Crystal; Case; Functional; Al–F distance of the newly created bond at the product geometry [Å]
AlN(10-10), with one F on each top Al and one H on each top N; etch step *AlF + HF(g) → *AlF-F + H (on 1 N) (HF splitting its H-F bond), 0.93 nm² cell; r²SCAN+rVV10; 1.67